Computed values

formula, space group, case, method, remark, result
cubic Sc2O3, -, silicon at an interstitial site (Si_i), r2SCAN with HSE06 band edges, -, zero phonon line (hole capture at charge 0) 3.97 eV; relaxation energy (hole capture at charge 0) 0.90 eV; mean phonon energy (hole capture at charge 0) 71 meV; lower bound on the Huang Rhys factor (hole capture at charge 0) 12.7; classical barrier to nonradiative capture (hole capture at charge 0) 2.62 eV; emission peak if radiative (hole capture at charge 0) 3.07 eV
WOF4, I4, Nb on W's site, r2SCAN+rVV10 with HSE06 band edges, further charges may be stable, zero phonon line (electron capture at charge 0) 3.75 eV; relaxation energy (electron capture at charge 0) 2.05 eV; mean phonon energy (electron capture at charge 0) 44 meV; lower bound on the Huang Rhys factor (electron capture at charge 0) 46.8; classical barrier to nonradiative capture (electron capture at charge 0) 0.35 eV; emission peak if radiative (electron capture at charge 0) 1.70 eV
WMoSe2S2, P-6m2, S vacancy, r2SCAN+rVV10 with HSE06 band edges, further charges may be stable, zero phonon line (hole capture at charge -1) 1.01 eV; relaxation energy (hole capture at charge -1) 0.11 eV; mean phonon energy (hole capture at charge -1) 22 meV; lower bound on the Huang Rhys factor (hole capture at charge -1) 4.8; classical barrier to nonradiative capture (hole capture at charge -1) 1.89 eV; emission peak if radiative (hole capture at charge -1) 0.90 eV
BaSi6N8, Imm2, "vacancy on the silicon sublattice (V_Si), 4d site at (0, 0.37, 0.48)", r2SCAN with HSE06 band edges, -, zero phonon line (electron capture at charge -1) 2.59 eV; relaxation energy (electron capture at charge -1) 0.75 eV; mean phonon energy (electron capture at charge -1) 89 meV; lower bound on the Huang Rhys factor (electron capture at charge -1) 8.4; classical barrier to nonradiative capture (electron capture at charge -1) 1.13 eV; emission peak if radiative (electron capture at charge -1) 1.84 eV
Ca7LiGe3H3, Pnma, "vacancy on the hydrogen sublattice (V_H), direct coordinates 0.25 0.25 0.04, Wyckoff symbol 4c", r2SCAN with HSE06 band edges, -, zero phonon line (electron capture at charge +1) 0.78 eV; relaxation energy (electron capture at charge +1) 0.26 eV; mean phonon energy (electron capture at charge +1) 36 meV; lower bound on the Huang Rhys factor (electron capture at charge +1) 7.3; classical barrier to nonradiative capture (electron capture at charge +1) 0.26 eV; emission peak if radiative (electron capture at charge +1) 0.52 eV
C12H16CaK2N12O16, C2/m, "antisite nitrogen on the oxygen sublattice (N_O), 8j, frac. coords. 0.2 0.15 0.68", r2SCAN+rVV10 with HSE06 band edges, -, zero phonon line (electron capture at charge 0) 3.90 eV; relaxation energy (electron capture at charge 0) 1.94 eV; mean phonon energy (electron capture at charge 0) 127 meV; lower bound on the Huang Rhys factor (electron capture at charge 0) 15.4; classical barrier to nonradiative capture (electron capture at charge 0) 0.49 eV; emission peak if radiative (electron capture at charge 0) 1.95 eV
SrTeO4, Pbcn, lithium on the strontium site (Li_Sr), r2SCAN with HSE06 band edges, -, zero phonon line (electron capture at charge 0) 2.48 eV; relaxation energy (electron capture at charge 0) 1.45 eV; mean phonon energy (electron capture at charge 0) 55 meV; lower bound on the Huang Rhys factor (electron capture at charge 0) 26.1; classical barrier to nonradiative capture (electron capture at charge 0) 0.19 eV; emission peak if radiative (electron capture at charge 0) 1.04 eV
InAl3P4, P-43m, P on Al's site, hybrid DFT (HSE06), -, zero phonon line (hole capture at charge +1) 1.26 eV; relaxation energy (hole capture at charge +1) 0.32 eV; mean phonon energy (hole capture at charge +1) 40 meV; lower bound on the Huang Rhys factor (hole capture at charge +1) 8.0; classical barrier to nonradiative capture (hole capture at charge +1) 0.71 eV; emission peak if radiative (hole capture at charge +1) 0.95 eV
CdCu2GeTeSe3, Cm, cobalt on the copper site (Co_Cu), r2SCAN+rVV10 with HSE06 band edges, further charges may be stable, zero phonon line (hole capture at charge 0) 0.55 eV; relaxation energy (hole capture at charge 0) 0.16 eV; mean phonon energy (hole capture at charge 0) 15 meV; lower bound on the Huang Rhys factor (hole capture at charge 0) 10.7; classical barrier to nonradiative capture (hole capture at charge 0) 0.23 eV; emission peak if radiative (hole capture at charge 0) 0.39 eV
3R-WSe2, R3m, Se on W's site, r2SCAN+rVV10 with HSE06 band edges, -, zero phonon line (electron capture at charge 0) 0.79 eV; relaxation energy (electron capture at charge 0) 0.04 eV; emission peak if radiative (electron capture at charge 0) 0.76 eV; emission width at 300 K (electron capture at charge 0) 0.10 eV
NaRbS, P4/nmm, antisite sodium on the rubidium sublattice (Na_Rb), r2SCAN+rVV10 with HSE06 band edges, -, zero phonon line (electron capture at charge +1) 3.11 eV; relaxation energy (electron capture at charge +1) 0.55 eV; mean phonon energy (electron capture at charge +1) 23 meV; lower bound on the Huang Rhys factor (electron capture at charge +1) 24.2; classical barrier to nonradiative capture (electron capture at charge +1) 2.96 eV; emission peak if radiative (electron capture at charge +1) 2.56 eV
beta-antimony trioxide, -, substitutional europium on the antimony site, r2SCAN with HSE06 band edges, further charges may be stable, zero phonon line (electron capture at charge 0) 1.68 eV; relaxation energy (electron capture at charge 0) 0.57 eV; mean phonon energy (electron capture at charge 0) 49 meV; lower bound on the Huang Rhys factor (electron capture at charge 0) 11.7; classical barrier to nonradiative capture (electron capture at charge 0) 0.53 eV; emission peak if radiative (electron capture at charge 0) 1.10 eV